First-principles data

We ran r2SCAN on CuNi (R-3m) and found that its D_calc is 9.28 g/cm³, its formation energy with respect to competing phases is 30 meV atom⁻¹, its cohesive energy of the solid is 4.24 eV/atom and its N(EF) is 1.00 per eV per atom.

When La2FeIr2 (C2/c) is calculated with r2SCAN, the D_calc is 10.91 g/cm³, the cohesive energy of the solid is 5.89 eV/atom and the N(EF) is 0.595 per eV per atom.

When Ti3Ba6Te2O18 (Imm2) is calculated with r2SCAN, the D_calc is 5.99 g/cm³ and the cohesive energy of the solid is 5.61 eV/atom.

We ran r2SCAN on GaHf5Sb3 (P63/mcm) and found that its D_calc is 12.00 g/cm³, its formation energy with respect to competing phases is -8 meV atom⁻¹, its cohesive energy of the solid is 5.32 eV/atom and its N(EF) is 0.35 per eV per atom. Experiment gives it a density of 12.398 g/cm³ (hexagonal, X-ray density).

When disodium peroxide (P-62m) is calculated with PBEsol, the D_calc is 2.64 g/cm³ and the formation energy with respect to competing phases is -60 meV atom⁻¹. As measured, it has a density of 2.6 g/cm³ (hexagonal).

When In2CuLiS4 (I-4) is calculated with r2SCAN, the D_calc is 4.06 g/cm³ and the cohesive energy of the solid is 3.63 eV/atom.

When Sc4Hf4C6Bi (P2/m) is calculated with r2SCAN, the D_calc is 8.11 g/cm³, the formation energy with respect to competing phases is 5 meV atom⁻¹, the cohesive energy of the solid is 6.88 eV/atom and the N(EF) is 0.18 per eV per atom.

When MnFeMoSb2P6O24 (R3) is calculated with r2SCAN+U, the D_calc is 3.77 g/cm³ and the formation energy with respect to competing phases is 7 meV atom⁻¹.